First-principles data

A neutral vacant tungsten site in ordered W1.5Mo1.5Al (R32) (32 atoms per supercell, pure elements as reference) was studied in rSCAN (remark: doubtful: it includes the strain energy of another functional's geometry), where its defect formation energy equals 3.51 eV.

A neutral vacant selenium site (next to 1 Ga and 2 In) in a sheet of InGa3Se3S (32 atoms per supercell, pure elements as reference) was studied in DFT-HSE06 (remark: doubtful: it includes the strain energy of another functional's geometry), where its defect formation energy equals 2.03 eV.

A neutral vacant potassium site in KAgCdS2 (P2/c) (30 atoms per supercell, pure elements as reference) was studied in DFT-HSE06 (remark: doubtful: it includes the strain energy of another functional's geometry), where its defect formation energy equals 3.90 eV.

A neutral Li-on-Zr antisite in LiZrRhSn (F-43m) (32-atom cell, from the pure elements) was studied in SOGGA11 (remark: doubtful: it includes the strain energy of another functional's geometry), where its defect formation energy equals 1.67 eV.

Within DFT-r2SCAN, a neutral vacant zinc site (5-fold site) in Ba2CuZn3Sn4 (P-4m2) (30 atoms per supercell, pure elements as reference) (remark: doubtful) is found to have a defect formation energy of 0.72 eV.

Within DFT-r2SCAN, a neutral interstitial hydrogen atom in La2PtPdP2 (P-6m2) (24 atoms per supercell, pure elements as reference) is found to have a defect formation energy of 0.16 eV.

A neutral vacant lanthanum site (site 1 of 4) in H-type La2Si2O7 (P-1) (44 atoms per supercell, pure elements as reference) was studied in r2SCAN+D3(BJ)-ATM, where its defect formation energy equals 16.13 eV.

A neutral vacant silver site in LaAgSeTe (R-3m) (32 atoms per supercell, pure elements as reference) was studied in PET-MAD-S 1.6 (machine-learned potential), where its defect formation energy equals 0.15 eV.

Within DFT-r2SCAN, neutral copper on the chromium site in CuZnCr4S8 (I-4m2) (28 atoms per supercell, pure elements as reference) (remark: doubtful: it includes the strain energy of another functional's geometry) is found to have a defect formation energy of 2.87 eV.

Within DFT-r2SCAN, neutral arsenic on the zinc site in LaAuZnAs2 (P3m1) (45 atoms per supercell, pure elements as reference) is found to have a defect formation energy of 1.80 eV.

Within DFT-r2SCAN, a neutral vacant indium site in In2Se5 (I4/m) (28-atom supercell, In-rich conditions) is found to have a defect formation energy of 4.08 eV.

Within DFT-r2SCAN, a neutral interstitial hydrogen atom in Fr2CuF6 (Fm-3m) (36 atoms per supercell, pure elements as reference) (remark: doubtful: the cells may differ in a second way, such as a distortion that only some of them made, so their differences needn't come from the stated change) is found to have a defect formation energy of 1.87 eV.